{"formula": "gas-phase reaction Zr(OMe)3(SH) → Zr(OMe)3 + SH", "xc": "PBE0-D3(BJ)", "remark": "not checked against measurements", "enthalpy of bond dissociation at 298 K [kJ/mol]": 375.7, "molar reaction entropy Δ_rS_m at 298 K and 1 bar [J/(mol K)]": 154}
{"formula": "gas-phase reaction Ru(allyl)2(CO)2 → Ru(allyl)(CO)2 + allyl", "xc": "ωB97M(2)//PBE0-D3(BJ)", "remark": "not checked against measurements; far from the other functionals", "enthalpy of bond dissociation at 298 K [kJ/mol]": 281.6}
{"formula": "gas-phase reaction Ir(guan)3 → Ir(guan)2 + guan", "case": "guan: N,N'-diisopropyl-2-dimethylamidoguanidinato", "xc": "ωB97M(2)//PBE0-D3(BJ)", "remark": "not checked against measurements", "enthalpy of bond dissociation at 298 K [kJ/mol]": 304.6}
{"formula": "gas-phase reaction MnCp(CO)3 → MnCp(CO)2 + CO", "xc": "ωB97M-V//PBE0-D3(BJ)", "remark": "this method missed its lab check; unsure, as CCSD(T) disagrees; a ground state's spin is unsure", "enthalpy of bond dissociation at 298 K [kJ/mol]": 178.3, "reaction Gibbs free energy at 298 K and 1 bar [kJ/mol]": 128, "reaction Gibbs free energy at 500 K and 1 bar [kJ/mol]": 93, "reaction Gibbs free energy at 700 K and 1 bar [kJ/mol]": 59}
{"formula": "gas-phase reaction In(OMe) → In + OMe", "xc": "r2SCAN-D4//PBE0-D3(BJ)", "remark": "not checked against measurements; spin-orbit coupling is treated only roughly", "enthalpy of bond dissociation at 298 K [kJ/mol]": 318.1}
{"formula": "gas-phase reaction CrF2 → CrF + F", "xc": "PBE0-D3(BJ)", "enthalpy of bond dissociation at 298 K [kJ/mol]": 482.7, "molar reaction entropy Δ_rS_m at 298 K and 1 bar [J/(mol K)]": 114}
{"formula": "the gas-phase reaction Ru(CO)4(NH3) → Ru(CO)4 + NH3", "xc": "PBE0-D3(BJ)", "remark": "this method missed its lab check", "enthalpy of bond dissociation at 298 K [kJ/mol]": 93.0, "molar reaction entropy Δ_rS_m at 298 K and 1 bar [J/(mol K)]": 150}
{"formula": "gas-phase reaction Mo(O)H4 → Mo(O)H3 + H", "xc": "ωB97M(2)//PBE0-D3(BJ)", "remark": "not checked against measurements; a structure keeps a stray imaginary mode", "enthalpy of bond dissociation at 298 K [kJ/mol]": 262.1}
{"formula": "the gas-phase reaction CuCl(PF3) → CuCl + PF3", "xc": "ωB97M(2)//PBE0-D3(BJ)", "remark": "this method missed its lab check", "enthalpy of bond dissociation at 298 K [kJ/mol]": 175.5}
{"formula": "gas-phase reaction MgBr2 → MgBr + Br", "xc": "CCSD(T)//PBE0-D3(BJ)", "remark": "not checked against measurements", "enthalpy of bond dissociation at 298 K [kJ/mol]": 397.0}
{"formula": "gas-phase reaction GeH3F → GeH3 + F", "xc": "CCSD(T)//PBE0-D3(BJ)", "enthalpy of bond dissociation at 298 K [kJ/mol]": 520.2}
{"formula": "gas-phase reaction ZnCl(OtBu) → Zn(OtBu) + Cl", "xc": "PBE0-D3(BJ)", "enthalpy of bond dissociation at 298 K [kJ/mol]": 432.4, "molar reaction entropy Δ_rS_m at 298 K and 1 bar [J/(mol K)]": 133}
{"formula": "the gas-phase reaction BMe2Cl → BMe2 + Cl", "xc": "ωB97M(2)//PBE0-D3(BJ)", "remark": "not checked against measurements", "enthalpy of bond dissociation at 298 K [kJ/mol]": 524.0}
{"formula": "gas-phase reaction MoF5(OtBu) → MoF5 + OtBu", "xc": "PBE0-D3(BJ)", "remark": "not checked against measurements", "enthalpy of bond dissociation at 298 K [kJ/mol]": 269.2, "molar reaction entropy Δ_rS_m at 298 K and 1 bar [J/(mol K)]": 183}
{"formula": "gas-phase reaction MnCp(CO)2(py) → MnCp(CO)(py) + CO", "case": "py: pyridine", "xc": "ωB97M-V//PBE0-D3(BJ)", "remark": "this method missed its lab check; unsure, as CCSD(T) disagrees; a ground state's spin is unsure", "enthalpy of bond dissociation at 298 K [kJ/mol]": 143.1, "reaction Gibbs free energy at 298 K and 1 bar [kJ/mol]": 88, "reaction Gibbs free energy at 500 K and 1 bar [kJ/mol]": 51, "reaction Gibbs free energy at 700 K and 1 bar [kJ/mol]": 13}
{"formula": "gas-phase reaction YCl2(hmds) → YCl2 + hmds", "case": "hmds: bis(trimethylsilyl)amido", "xc": "ωB97M-V//PBE0-D3(BJ)", "remark": "not checked against measurements", "enthalpy of bond dissociation at 298 K [kJ/mol]": 505.1, "reaction Gibbs free energy at 298 K and 1 bar [kJ/mol]": 440, "reaction Gibbs free energy at 500 K and 1 bar [kJ/mol]": 393, "reaction Gibbs free energy at 700 K and 1 bar [kJ/mol]": 346}
{"formula": "gas-phase reaction BiH → Bi + H", "xc": "ωB97M(2)//PBE0-D3(BJ)", "remark": "not checked against measurements; spin-orbit coupling is treated only roughly", "enthalpy of bond dissociation at 298 K [kJ/mol]": 208.3}
{"formula": "gas-phase reaction Ta(nPr)F4 → TaF4 + nPr", "xc": "CCSD(T)//PBE0-D3(BJ)", "enthalpy of bond dissociation at 298 K [kJ/mol]": 281.5}
{"formula": "gas-phase reaction GaF3(NHMe2) → GaF3 + HNMe2", "xc": "PBE0-D3(BJ)", "remark": "this method missed its lab check", "enthalpy of bond dissociation at 298 K [kJ/mol]": 172.7, "molar reaction entropy Δ_rS_m at 298 K and 1 bar [J/(mol K)]": 156}
{"formula": "the gas-phase reaction HfH(NMe2)3 → Hf(NMe2)3 + H", "xc": "ωB97M-V//PBE0-D3(BJ)", "remark": "not checked against measurements", "enthalpy of bond dissociation at 298 K [kJ/mol]": 354.4, "reaction Gibbs free energy at 298 K and 1 bar [kJ/mol]": 319, "reaction Gibbs free energy at 500 K and 1 bar [kJ/mol]": 295, "reaction Gibbs free energy at 700 K and 1 bar [kJ/mol]": 271}
{"formula": "gas-phase reaction Zr(CF3)Cl3 → ZrCl3 + CF3", "xc": "ωB97M-V//PBE0-D3(BJ)", "remark": "not checked against measurements", "enthalpy of bond dissociation at 298 K [kJ/mol]": 271.6, "reaction Gibbs free energy at 298 K and 1 bar [kJ/mol]": 221, "reaction Gibbs free energy at 500 K and 1 bar [kJ/mol]": 185, "reaction Gibbs free energy at 700 K and 1 bar [kJ/mol]": 149}
{"formula": "gas-phase reaction IrCp(CO)(OH2) → IrCp(OH2) + CO", "xc": "ωB97M-V//PBE0-D3(BJ)", "remark": "not checked against measurements", "enthalpy of bond dissociation at 298 K [kJ/mol]": 258.6, "reaction Gibbs free energy at 298 K and 1 bar [kJ/mol]": 206, "reaction Gibbs free energy at 500 K and 1 bar [kJ/mol]": 171, "reaction Gibbs free energy at 700 K and 1 bar [kJ/mol]": 135}
{"formula": "gas-phase reaction ZrCl3Br → ZrCl3 + Br", "xc": "r2SCAN-D4//PBE0-D3(BJ)", "remark": "not checked against measurements", "enthalpy of bond dissociation at 298 K [kJ/mol]": 414.9}
{"formula": "gas-phase reaction RuCpCl(CO)2 → RuCp(CO)2 + Cl", "xc": "CCSD(T)//PBE0-D3(BJ)", "remark": "not checked against measurements", "enthalpy of bond dissociation at 298 K [kJ/mol]": 323.2}